DFT results

With HISS, we obtain for RbCaAs [P4/nmm] a theoretical bandgap energy E_g from HISS of 2.31 eV and a theoretical HISS minimum direct gap minus fundamental gap of 0.18 eV.
Calculations on thortveitite-type Ca2As2O7 [C2/m] with HISS yield a theoretical bandgap energy E_g from HISS of 6.79 eV and a theoretical HISS minimum direct gap minus fundamental gap of 0.00 eV.